Simulation summary

r²SCAN gives Ag$_{7}$ZnF$_{12}$(23$\bar{5}$2) in R$\bar{3}$ (outermost layer F (out of Ag$_{3}$ZnF$_{4}$), subsurface F, F, Ag$_{2}$F$_{2}$, Ag$_{3}$ZnF$_{3}$ (out of Ag$_{3}$ZnF$_{4}$) and Ag$_{2}$F$_{2}$) a surface formation energy of 0.27 J m⁻².
r²SCAN gives a random solid solution of Ba$_{0.629}$Sr$_{0.371}$O$_{2}$ in I4/mmm an E$_{form}$ of -2.08 eV/atom.
HSE06 gives $\mathrm{Ca_{Hf}}$-$\mathrm{Sc_{Hf}}$ in monoclinic HfO$_{2}$ in P2$_{1}$/c (remark: the host may rearrange around Ca_Hf–Sc_Hf(0); the host may rearrange around Ca_Hf(0)) a pair binding energy (> 0 is attractive) for ($\mathrm{Ca_{Hf}}$-$\mathrm{Sc_{Hf}}$)$^{0}$ from $\mathrm{Ca_{Hf}}^{0}$ + $\mathrm{Sc_{Hf}}^{0}$ of 0.84 eV.
r2SCAN+rVV10 gives the (110) surface of C6H2Cl4InN2S4 in Cmcm (ending in Cl (out of N2H2Cl) over 2 Cl (out of S2Cl2), In, 2 S (out of S2Cl2), N2H2 (out of N2H2Cl) and C4Cl) a surface formation energy of 0.26 J m⁻².
r²SCAN gives the (001) surface of Y3Pd5 in Cmcm (ending in Pd over 2 Y) a vacuum work function of 3.67 eV.
HSE06 gives C$_{13}$H$_{11}$CdCl$_{2}$NO$_{5}$(001) in P2$_{1}$ (outermost layer H, subsurface H and CN, from the bulk band edges) a VBM depth below vacuum of 7.02 eV.
r²SCAN gives Ba$_{2}$AgAu$_{3}$Zn$_{4}$(100) in P$\bar{4}$m2 (outermost layer BaAu$_{2}$Zn$_{2}$, subsurface BaAgAuZn$_{2}$ and, on the other side, outermost layer BaAgAuZn$_{2}$, subsurface BaAu$_{2}$Zn$_{2}$) a surface energy averaged over both terminations of 0.73 J m⁻² and a mean direction-averaged surface stress (tensile positive) of 0.2 N/m.
r2SCAN with HSE06 band edges gives the $\mathrm{Sn_{As}}$ defect in β-LiAsSe$_{2}$ (defect formation energy minimized over growth conditions) a defect formation energy E^f for a mid-gap Fermi level of 0.78 eV.